First-principles data

crystal  symmetry  theory  lightness in the CIE L*a*b* color space  a*  CIELAB yellow-blue coordinate b*  CIE 1976 a,b chroma
LaMo2Ge2C  P4/mmm, #123  r2SCAN meta-GGA  75  4  5  7
AuZnSn2  R3m, #160  r2SCAN meta-GGA  88  2  -3  3
BaAu9Bi2  R-3m, #166  r2SCAN meta-GGA  79  -2  3  4
ordered NiSb0.75As0.25  P-6m2, #187  r2SCAN meta-GGA  80  0.00  21  21
Sc2MnRh5B2  P4/mbm, #127  r2SCAN meta-GGA  77  2  7  7
SrZr2Pt2  I4/mmm, #139  r2SCAN meta-GGA  72  -4  0.00  4
Ta3C2P  P63/mmc, #194  r2SCAN meta-GGA  85  0.00  6  7
Ca6Cu2Sn7  C2/m, #12  r2SCAN meta-GGA  75  -1  -2  2
ordered Mg0.5Zn0.5Rh3  C2/m, #12  r2SCAN meta-GGA  86  0.00  0.00  1
AgSbSe2  Cm, #8  r2SCAN+rVV10  80  -2  10  10
Mg  I4/mmm, #139  r2SCAN meta-GGA  97  0.00  0.00  0.00
ordered CaMg1.5Zn0.5  R-3m, #166  r2SCAN meta-GGA  92  -3  15  15